Y2PtAg(110) surface (No. 123), film thickness 7.4 Å / DFT (r2SCAN) / mean NN distance 2.948 Å / film thickness measured between the outermost atomic centers 4.995 Å / smallest interatomic separation 2.815 Å
WCr2, film with its surfaces parallel to the (10-10) planes, ca. 8 Å thick, outermost chromium exchanged for molybdenum / DFT (PBEsol) / mean NN distance 2.411 Å / vertical distance between the top and bottom atoms 7.411 Å / nearest-neighbor distance between a substituted site and the rest of the film 2.407 Å
Ca6S5(010) surface (No. 12), film thickness 6.0 Å / hybrid DFT (HSE06) / mean NN distance 2.792 Å / film thickness measured between the outermost atomic centers 3.963 Å / smallest interatomic separation 2.757 Å
Cu2HgGeSSe3(010) surface (No. 8), film thickness 16.1 Å / DFT (r2SCAN) / mean NN distance 2.335 Å / film thickness measured between the outermost atomic centers 16.35 Å / smallest interatomic separation 2.123 Å